DFT results

crystal & case & theory & remark & result \\
\hline
α-cristobalite SiO2(101) slab with a single-silanol surface coverage of 4.9 per nm² & ordered monolayer of the silanetriol C11H26O4Si (O-H* + R-Si(OH)3 → O-Si(OH)2R* + H2O, R = 11-hydroxyundecyl), 2.45 molecules per nm², 1 per cell & optB88-vdW on rev-vdW-DF2 geometries & not checked against measurements; the silanes aren't cross-linked & average reaction energy per adsorbate (uncoated surface and gas as reference, negative = favourable) -2.09 eV \\
gas-phase conversion of ZrCl4 to Zr(OOH)Cl3 via protonolysis by H2O2 with release of HCl & - & transition-state theory with Eckart tunneling on PBE0-D3(BJ)//ωB97X-D3(BJ) & the same calculation in ωB97M-V missed its lab check on rates & log10 of the bimolecular rate constant in cm³/(molecule·s) at 100 °C (high-pressure limit) -14.4; log10 of the bimolecular rate constant in cm³/(molecule·s) at 200 °C (high-pressure limit) -14.3; log10 of the bimolecular rate constant in cm³/(molecule·s) at 300 °C (high-pressure limit) -14.2; log10 of the bimolecular rate constant in cm³/(molecule·s) at 400 °C (high-pressure limit) -14.1 \\